Simulation summary

Within optB88-vdW//rev-vdW-DF2, the elementary step CH2NCH* + O* → CH2NC* + OH* on Cu(111) (remark: the same calculation in rev-vdW-DF2 missed its lab check) is found to have an activation energy relative to the separately adsorbed reactants of 0.63 eV.
Within r2SCAN ΔSCF on r2SCAN+rVV10 geometries, a surface Al atom (bonded to 3 N, and to S of the adsorbate; 0.1 Å above the adsorbate-free surface's top heavy atom) beside reacted H2S (split into SH (on Al) and H (on N)) on pristine AlN (10-10) facet (adsorbate coverage of 1.08 per nm²) (remark: its lab check passed, but had no case like this; other products may be lower) is found to have a ΔEB(Al 2p3/2) relative to the substrate line of 0.52 eV, an initial-state contribution to the Al 2p3/2 core-level shift relative to the substrate peak of 0.40 eV and a final-state relaxation term in BE(Al 2p3/2) − BE(substrate Al 2p3/2) of 0.12 eV.
the reaction CH2CN* → CHCN* + H* on Co(0001) was studied in optB88-vdW//rev-vdW-DF2 (remark: not checked against measurements), where its ΔrE for separately adsorbed species equals 0.22 eV.
Ru on Hf's site in monoclinic HfO2 (P21/c) (charge -1, spin 1/2, about C1 symmetry, nucleus: O with 3 Hf at 2.08 to 2.13 Å, 2.66 Å from the atom with the most spin) was studied in r2SCAN on HSE06 geometries (remark: in a test radical the isotropic part was over 25% off the all-electron value), where its isotropic part of the ¹⁷O hyperfine tensor equals -28.7 MHz and its anisotropic ¹⁷O hyperfine coupling constant b (A∥ = a + 2b) equals -7.57 MHz.